## bare Cu(100), HfCl4 adsorbed on a full inhibitor layer of butanethiol (bound by BuSH → C4H9S* + ½ H2; 5.9 per nm²), 1.01 nm² cell, gas at 10 Pa
transition-state theory on r2SCAN+rVV10 results
remark: not checked against measurements; with estimated vibrations
log10 θeq of the intact molecule at 250 °C, neglecting reactions: -10.2

## pristine W(110), MoF6 adsorbed on a full inhibitor layer of butylphosphonic acid (bound by BuPO3H2 → PC4H10O3* + ½ H2; 5.4 per nm²), in-plane cell area 1.48 nm², pressure of the gas 10 Pa
transition-state theory on rev-vdW-DF2//r2SCAN+rVV10 results
remark: not checked against measurements; each molecule is taken to wait as the bound ion; the adsorbed precursor is ionized, so this holds only at about one per cell; with estimated vibrations
log10 θeq of the intact molecule at 400 °C, neglecting reactions: -0.1

## bare (100) face of TiN, bis(cyclopentadienyl)nickel adsorbed, in-plane cell area 1.16 nm², pressure of the gas 10 Pa
transition-state theory on optB88-vdW//r2SCAN+rVV10 results
remark: not checked against measurements; the adsorbed molecule has a nearly broken bond
log10 θeq of the intact molecule at 250 °C, neglecting reactions: 0.0

## amorphous HfO2 with 6.7 OH per 100 Å² of surface, tetrakis(ethylmethylamido)hafnium adsorbed on a full inhibitor layer of ethanol (bound by EtOH + OH* → C2H5O* + H2O; 5.9 per nm²), less one molecule per cell,, in-plane cell area 1.19 nm², pressure of the gas 10 Pa
transition-state theory on r2SCAN+rVV10 results
remark: not checked against measurements; crowded by its periodic images; one patch of a glass that a learned potential made; with estimated vibrations
log10 θeq of the intact molecule at 250 °C, neglecting reactions: -8.0

## amorphous SiO2 with 4.1 OH per 100 Å² of surface, HfCl4 adsorbed on a full inhibitor layer of bis(dimethylamino)dimethylsilane (bound by SiMe2(NMe2)2 + H* → SiC4H12N* + C2H7N; 2.1 per nm²), in-plane cell area 1.45 nm², pressure of the gas 10 Pa
transition-state theory on ωB97M-V//r2SCAN+rVV10 results
remark: not checked against measurements; one patch of a glass that a learned potential made; the slab has a lower form; with estimated vibrations
log10 θeq of the intact molecule at 250 °C, neglecting reactions: -0.7

## pristine Ru(0001), bis(ethylcyclopentadienyl)ruthenium adsorbed on a full inhibitor layer of 1-octanethiol (bound by OctSH → C8H17S* + ½ H2; 5.7 per nm²), less one molecule per cell,, in-plane cell area 1.57 nm², pressure of the gas 10 Pa
transition-state theory on r2SCAN+rVV10 results
remark: not checked against measurements; the reference layer relaxed to a lower form; with estimated vibrations
log10 θeq of the intact molecule at 250 °C, neglecting reactions: -10.0